The etch step (*O)2SiCl2 + Cl2(g) → (*O)SiCl3 + *OCl (Cl2 breaking the Si-O back bond; once the site has reacted with 1 HCl) on amorphous SiO2 with 4.1 OH per nm² (at the Si that starts bonded to O at 1.60, O at 1.61, Cl at 2.03 and Cl at 2.04 Å, whose 1.61 Å bond breaks, 1.45 nm² cell) was studied in HSE06-D3(BJ)//r²SCAN+rVV10 (remark: one patch of a glass that a learned potential made; one site of one small amorphous model; the surface is metastable, as it has a lower form), where its calculated initial thin-slab band gap including surface states equals 7.42 eV, its highest occupied orbital energy of the initial slab on the absolute vacuum scale equals -8.92 eV and its lowest unoccupied level of the slab relative to the vacuum level before reaction equals -1.50 eV.
Within HSE06-D3(BJ)//r²SCAN+rVV10, the etch step H2O2(g) → H2O (near the surface, with no covalent bond to it) + O (on the site's neighbour Si and a further Si), with the surface's Si-Si and P-Si parted (the first reaction of H2O2 near the Si-Si back bond of (*Si)2(*SiH)SiH; doped with P; P in place of a subsurface Si, two bonds from the site) on Si(100)-2×1 with the dangling bond of every dimer atom saturated by one H (simulation box with 1.18 nm² in-plane area) (remark: a state is metallic, and so sensitive to the k-mesh; its electronic state is in doubt; its k-points omit Γ, so the gap may be too wide) is found to have a calculated initial thin-slab band gap including surface states of 0.00 eV and a calculated band gap of the thin slab at the transition state, including surface states of 0.04 eV.